{"compound": "B₅CeTa₄", "space_group": "Cmmm, no. 65", "method": "DFT-PBE", "magnetic moment [μB per atom]": 0.00}
{"compound": "Cu₄MnP₂", "space_group": "P4₂/mnm, no. 136", "method": "the learned potential PET-OMATPES, at its own relaxed structure and not DFT's", "V_0 (MLIP-relaxed structure) [Å^3/atom]": 13.34, "formation energy from a machine learning potential at its own optimized geometries [eV/atom]": -0.171, "formation energy with respect to competing phases, with relaxations and energies from the same ML interatomic potential [meV atom⁻¹]": 60}
{"compound": "BiMgNa", "space_group": "P4/nmm, no. 129", "method": "r²SCAN+rVV10", "mass per unit volume [g cm⁻³]": 4.99, "formation energy with respect to competing phases [meV atom⁻¹]": -96, "energy of cohesion [eV/atom]": 2.35}
{"compound": "Cl₃KV", "space_group": "Pnma, no. 62", "method": "r²SCAN+rVV10", "mass per unit volume [g cm⁻³]": 2.71, "formation energy with respect to competing phases [meV atom⁻¹]": -20, "energy of cohesion [eV/atom]": 3.97}
{"compound": "PdSSe", "space_group": "P2₁/c, no. 14", "method": "DFT (r2SCAN)", "magnetic moment [μB per atom]": 0.00}
{"compound": "CuNi₄Sr", "space_group": "P6̄m2, no. 187", "method": "DFT (r2SCAN)", "mass per unit volume [g cm⁻³]": 7.45, "formation energy with respect to competing phases [meV atom⁻¹]": 28, "energy of cohesion [eV/atom]": 4.05, "N(E_F) [per eV per atom]": 0.71}
{"compound": "(C2H8N)2(Br2)Br2", "space_group": "Pbam", "method": "revPBE+D3", "magnetic moment [μB per atom]": 0.00}
{"compound": "CoF₆K₂Li", "space_group": "Fm3̄m, no. 225", "method": "r²SCAN+U", "current spin polarization P (maximized over direction) [%]": 0.0, "maximal altermagnetic spin-splitting energy [eV]": 0.00, "avg. altermagnetic splitting ΔE_avg [eV]": 0.000}
{"compound": "Li7Mg3Si2", "space_group": "P-3m1", "method": "hybrid DFT (HSE06)", "atomic volume [Å^3/atom]": 17.1}
{"compound": "Be₄O₅Sr", "space_group": "C2, no. 5", "method": "r²SCANh", "calculated band gap E_g [eV]": 5.77}
{"compound": "SeTeW", "space_group": "P6₃mc, no. 186", "method": "r²SCAN+D4", "mass per unit volume [g cm⁻³]": 9.33, "formation energy with respect to competing phases [meV atom⁻¹]": 45}
{"compound": "Li₃MoNaO₅", "space_group": "P1̄, no. 2", "method": "DD-r²SCANH with spin-orbit coupling", "DD-r2SCANH minimum direct gap minus fundamental gap [eV]": 0.03}
{"compound": "H₆N₂Se₆", "space_group": "P1̄, no. 2", "method": "r²SCAN+D4", "atomic volume [Å^3/atom]": 18.2}
{"compound": "CuFLaSb", "space_group": "P4/nmm, no. 129", "method": "DFT (r2SCAN)", "mass per unit volume [g cm⁻³]": 7.24, "formation energy with respect to competing phases [meV atom⁻¹]": 53, "energy of cohesion [eV/atom]": 4.80, "N(E_F) [per eV per atom]": 0.05}
{"compound": "CuH₆MgNa₂", "space_group": "Fm3̄m, no. 225", "method": "DFT (r2SCAN)", "mass per unit volume [g cm⁻³]": 2.37, "energy of cohesion [eV/atom]": 2.28, "N(E_F) [per eV per atom]": 0.17}
{"compound": "ZrTiFe2Co4", "space_group": "P4/mmm", "method": "DFT (r2SCAN)", "magnetic moment [μB per atom]": 1.43}